tetragonal Hf2MoCu (P4/mmm), lattice parameters set to Hf2MoPt values by r²SCAN → mean NN distance 2.851 angstrom, ⟨d_NN⟩ (Cu site, 14-fold coordination) 3.063 angstrom
tetragonal LaPtZnAl2 (I4mm), lattice parameters set to SrPtZnAl2 values by r²SCAN → mean NN distance 2.683 angstrom, ⟨d_NN⟩ (La site, 16-fold coordination) 3.397 angstrom